Within HSE06, LiTiRhPb in F-43m is found to have a median of the energy distribution of optical transitions of 3.401 eV.
SrInGaS4 in I222 was studied in DD-r2SCANH, where its median of the energy distribution of optical transitions equals 7.786 eV.
Within PBEsol, Ti2Pt2InSb in I-42d, No. 122 is found to have a median of the energy distribution of optical transitions of 2.332 eV.
Within r2SCAN, PbCdSnSe3 in C2, No. 5 is found to have a median of the energy distribution of optical transitions of 2.788 eV.
Within r2SCAN, Cd4S3Se in Cm is found to have a median of the energy distribution of optical transitions of 5.930 eV.
K2Al2Se3S in P1, No. 1 was studied in MN12-SX, where its median of the energy distribution of optical transitions equals 7.032 eV.
Ta2Nb2SeS11 in Pm, No. 6 was studied in r2SCAN+rVV10, where its median of the energy distribution of optical transitions equals 2.929 eV.
PbNb2V2O11 in R-3m, No. 166 was studied in DD-RSH-CAM, where its median of the energy distribution of optical transitions equals 8.383 eV.
La2Cu2SO3 in R-3m, No. 166 was studied in PBEsol0, where its median of the energy distribution of optical transitions equals 8.087 eV.
AgAlSnSe4 in Imma, No. 74 was studied in Hartree-Fock, where its median of the energy distribution of optical transitions equals 11.46 eV.
Within HSE03, Rh4P4SeS3 in R3 is found to have a median of the energy distribution of optical transitions of 4.045 eV.
CdHgMg3Se5 in Cm was studied in PBEsol, where its median of the energy distribution of optical transitions equals 5.005 eV.
Within evGW@r2SCAN, GaAlInN3 in Cc, No. 9 is found to have a median of the energy distribution of optical transitions of 8.679 eV.
AgBC4N4 in P-43m, No. 215 was studied in evGW0@PBEsol, where its median of the energy distribution of optical transitions equals 12.72 eV.
Zn6TeSe5 in C2, No. 5 was studied in HSE06, where its median of the energy distribution of optical transitions equals 5.232 eV.
Al2SeSTe in Cc, No. 9 was studied in PBEsol, where its median of the energy distribution of optical transitions equals 5.214 eV.
Within PBEsol, Ag4B4TeSSe6 in P1 is found to have a median of the energy distribution of optical transitions of 4.423 eV and an enthalpy of mixing ΔH_mix from the P1 end members Ag2B2SSe3 and Ag2B2TeSe3 of -1.955 meV/atom.
Within TASK, HfZrTiS3Se3 in R3, No. 146 is found to have a median of the energy distribution of optical transitions of 3.776 eV.
Within r2SCAN, Cd2TaNbO7 in Cm, No. 8 is found to have a median of the energy distribution of optical transitions of 8.150 eV and an enthalpy of mixing ΔH_mix from the C2/m end members Cd2Nb2O7 and Cd2Ta2O7 of -0.158 meV/atom.
Within PBE0, Cu2TiF6 in P-31m, No. 162 is found to have a median of the energy distribution of optical transitions of 5.145 eV.
Sr3TaNbO8 in R3m, No. 160 was studied in r2SCAN, where its median of the energy distribution of optical transitions equals 9.127 eV.
SiSbS3 in R-3 was studied in HSE06+D3(BJ), where its median of the energy distribution of optical transitions equals 4.694 eV.
TaVO5 in P4/n, No. 85 was studied in r2SCAN, where its median of the energy distribution of optical transitions equals 5.942 eV.
Within HSEsol, Ir4BiSb3Se4 in R3, No. 146 is found to have a median of the energy distribution of optical transitions of 3.959 eV.